First-principles data

With HSE06 ΔSCF on r2SCAN geometries, we obtain for N on O's site next to a vacancy of O in β-Ga2O3 (space group C2/m) (charge -1, on the O site with 3 Ga at 1.84 to 1.94 Å and the O site with 4 Ga at 1.87 to 2.07 Å, atom: Ga with 4 O at 1.92 to 2.12 Å and 1 N at 1.94 Å, 1.9 Å from the defect) (remark: such values missed their lab check, which had only other elements) a core-level Ga 2p binding-energy shift (relative to the same site in the perfect crystal) of -0.50 eV and a core-level Ga 2p binding-energy shift (relative to the mean over Ga's sites in the perfect crystal) of -0.55 eV. With LAK ΔSCF on r2SCAN geometries, we obtain for a metal with a share of the trapped electrons at an O vacancy (charge 0) in InGaZnO4 (amorphous, quench rate = 270 K/ps) (remark: not checked against measurements; a learned potential made the glass; some sites may ionize in a larger cell; some sites aren't minima in HSE06; some sites include a lasting rearrangement of the glass) a core-level Ga 2p binding-energy shift (relative to its element's mean in the defect-free film, mean over 20 sites where that is Ga) of -0.46 eV, a core-level Ga 2p binding-energy shift (relative to its element's mean in the defect-free film, lowest of 20 sites where that is Ga) of -0.92 eV, a core-level Ga 2p binding-energy shift (relative to its element's mean in the defect-free film, highest of 20 sites where that is Ga) of 0.07 eV, a scatter (1σ) of the core-level Ga 2p binding-energy shift (over 20 sites where that is Ga) of 0.27 eV, a core-level Ga 2p binding-energy shift (relative to its element's mean in the defect-free film, mean over the 16 sites where it's bonded to 3 O) of -0.51 eV and a core-level Ga 2p binding-energy shift (relative to its element's mean in the defect-free film, mean over the 4 sites where it's bonded to 4 O) of -0.24 eV. Calculations on a Ga atom (neighbours O at 1.79, 1.82, 1.88 and 1.96 Å; nearest metal In at 2.93 Å; 3.06 Å from the defect) at an O vacancy (charge +2; the missing O was bonded to 1 In, 1 Ga and 1 Zn; nearest metals In at 2.8 Å, Zn at 2.9 Å, Ga at 3.1 Å, In at 3.3 Å and Ga at 3.5 Å) in amorphous multicomponent oxide with In, Ga and Zn cations in a mole ratio of 2:3:1 with HSE06 ΔSCF on r2SCAN geometries (remark: not checked against measurements; a learned potential made the glass; includes a lasting rearrangement of the glass; without the cell's charged background, about 0.2 eV higher per unit of positive charge) yield a core-level Ga 2p binding-energy shift (relative to its element's mean in the defect-free film) of 0.51 eV. Calculations on a Ga atom (with a share of the trapped electrons; neighbours O at 1.84 and 1.86 Å; nearest metal In at 2.76 Å; 2.09 Å from the defect) at an O vacancy holding one H (charge -1; as H on metal; the missing O was bonded to 1 In and 2 Ga; nearest metals Ga at 1.9 Å, Ga at 2.1 Å, In at 2.2 Å, In at 3.5 Å and Ga at 3.7 Å) in amorphous In-Ga-O with In:Ga = 1:1 with r2SCAN ΔSCF (remark: not checked against measurements; a learned potential made the glass; metals trap two of the electrons, and in HSE06 such forms are almost never as stable as charge +1; without the cell's charged background, about 0.2 eV higher per unit of positive charge) yield a core-level Ga 2p binding-energy shift (relative to its element's mean in the defect-free film) of -0.41 eV. With HSE06 ΔSCF on r2SCAN geometries, we obtain for a Ga atom (with a share of the trapped electrons; neighbours O at 1.91, 1.99 and 2.05 Å; nearest metal In at 3.09 Å; 1.56 Å from the defect) at an O vacancy holding one H (charge -1; as H on metal; the missing O was bonded to 3 In and 1 Ga; nearest metals Ga at 1.6 Å, In at 2.2 Å, In at 2.4 Å, In at 2.5 Å and Ga at 3.4 Å) in amorphous multicomponent oxide with In, Ga and Zn cations in a mole ratio of 2:1:2 (remark: not checked against measurements; a learned potential made the glass; the structure isn't a minimum in HSE06; it may ionize in a larger cell; metals trap two of the electrons, and in HSE06 such forms are almost never as stable as charge +1; without the cell's charged background, about 0.2 eV higher per unit of positive charge) a core-level Ga 2p binding-energy shift (relative to its element's mean in the defect-free film) of -0.68 eV. Calculations on a Ga atom (bonded to 3 O at 1.88 to 1.94 Å and 1 N at 1.90 Å; bonded to the added N; at the interface) at an O vacancy with 2 N in place of 2 O beside it (charge 0; 1.1 Å into the amorphous InGaZn4O7 from the interface) in a stack of amorphous HfO2 film on amorphous InGaZn4O7 with r2SCAN ΔSCF on HSE06 geometries (remark: atoms' shifts narrowly missed their lab check; one small model of the interface; includes a wider rearrangement of the stack) yield a core-level Ga 2p binding-energy shift (relative to the mean line inside the amorphous InGaZn4O7 without the defect) of -0.60 eV. Calculations on a Ga atom (neighbours O at 1.79, 1.85, 1.87 and 1.94 Å; nearest metal Zn at 3.06 Å) in amorphous In-Ga-Zn oxide (In:Ga:Zn = 1:2:1) (defect-free, quenched sample 4) with LAK ΔSCF on r2SCAN geometries (remark: not checked against measurements; a learned potential made the glass) yield a core-level Ga 2p binding-energy shift (relative to its element's mean in the defect-free film) of -0.03 eV. Calculations on a Ga atom (bonded to 5 O at 1.89 to 2.03 Å; 2.1 Å from the defect's centre; 2.5 Å into the amorphous InGa3Zn2O8 from the interface) at an O vacancy (charge 0; 2.5 Å into the amorphous InGa3Zn2O8 from the interface) in a stack of amorphous HfO2 film on amorphous InGa3Zn2O8 with HSE06 ΔSCF (remark: atoms' shifts narrowly missed their lab check; one small model of the interface) yield a core-level Ga 2p binding-energy shift (relative to the mean line inside the amorphous InGa3Zn2O8 without the defect) of -0.36 eV.